Simulation summary

| crystal | space group | functional | remark | hole mass in HSE06, in the heaviest direction [mₑ] |
|---|---|---|---|---|
| inverse spinel zinc orthostannate | Imma | HSE06 | or more | 50 |